Calculated properties

| crystal | symmetry | method | remark | result |
|---|---|---|---|---|
| Ni | Fm-3m | r2SCAN | - | spectral bandwidth of optical hyperbolicity 0.00 eV; chroma 3; CIELAB lightness 87; CIELAB red–green component -2; CIE 1976 colour parameter b* -2; lowest plasma energy ħω_p over all polarisations 7.79 eV |
| BaFeTeO6 | C2 | r2SCAN | - | calculated density 5.18 g/cm^3; E_compound − E_competing phases -19 meV per atom; cohesion energy 4.68 eV atom⁻¹ |
| Ga2BiP | I-42d | HSE06 | - | calculated direct gap Eg^dir 0.55 eV |
| V4C3 | Cmmm | phonons alone in PBEsol, at 300 K | - | electron mean free path at 300 K 4.6 nm |
| CuCdGaS3 | Cm | HSE06 | with a line 80% as strong at 313 cm⁻¹ | Raman shift of the strongest line from 150 to 450 cm⁻¹ calculated with HSE06 254 1/cm |
| Rb3BP2 | C2/c | r2SCAN | - | calculated density 2.79 g/cm^3; E_compound − E_competing phases -132 meV per atom; cohesion energy 3.08 eV atom⁻¹ |
| Sr3WO6 | Cc | HSE06 | - | calculated energy band gap 4.64 eV |
| Zr6N | P-31m | r2SCAN | - | calculated density 6.43 g/cm^3; E_compound − E_competing phases 18 meV per atom; cohesion energy 6.14 eV atom⁻¹; DOS(EF) 0.84 per eV per atom |
| defect chalcopyrite ZnIn2Te4 | - | r2SCAN+rVV10 | - | frequency of the lowest Γ-point optical mode 51 1/cm; max. Gamma-point phonon frequency (incl. LO/TO splitting) 194 1/cm; 1/ε∞ − 1/ε_0 0.0287 |
| BaRh5As3 | Cmcm | PBEsol | - | ρph(300 K) along the most conductive axis 78.79 μΩ cm; resistivity anisotropy ρ_max/ρ_min 1.55; resistivity due to phonon scattering at 77 K, calculated with Ziman's formula 17.26 μΩ cm; relative temperature coefficient of the electron-phonon resistivity, d(ln ρ)/dT, at 300 K 0.358 % per K; Drude relaxation time at 300 K 13.7 fs; ħω_p (PBEsol) 1.87 eV |
| Sr2HfO4 | P4_2/ncm | r2SCAN0 | - | calculated energy band gap 6.59 eV |
| Zr2Tc | Cmcm | r2SCAN | - | atomic volume 19.6 Å³/atom |
| K2Pd2Sn | P-3m1 | the Boltzmann equation for a metal (on r2SCAN's electron-phonon coupling, with PBEsol's spin-orbit correction) | - | electron MFP at 300 K (r²SCAN, incl. SOC correction if any) 7.8 nm; electron-phonon resistivity ρe-ph at T = 300 K 30.94 μΩ cm; r2SCAN resistivity of a square wire of width 8 nm at 300 K, including any spin-orbit correction 34.7 μΩ cm; electron Drude lifetime τD at T = 300 K from r2SCAN, with spin–orbit correction if any 9.8 fs; r2SCAN electrical resistivity anisotropy ratio (max/min, including any SOC correction) 4.60; phonon-limited resistivity at 300 K along the most conductive direction (r2SCAN, with any spin-orbit correction) 22.87 μΩ cm |
| BiRhSe | P2_13 | r2SCAN+rVV10 | - | bulk modulus 117 GPa |
| Ba2SnTe3 | C2/m | r2SCAN+rVV10 | - | calculated density 5.44 g/cm^3; E_compound − E_competing phases 61 meV per atom; cohesion energy 4.01 eV atom⁻¹ |
| pyrite-type GeN2 | Pa-3 | r2SCAN | - | ion-clamped dielectric constant (r²SCAN) 6.76 |